Within ωB97M-V/SMD//B3LYP-D4 with no outer waters, aqueous [Sn(OH)4(H2O)2] (distorted octahedral, singlet) is found to have a smallest Sn–O(hydroxide) Wiberg bond index (WBI) of 0.59, a highest WBI among the Sn–OH bonds of 0.61 and a Wiberg bond index (WBI) of the Sn–water bond of 0.26.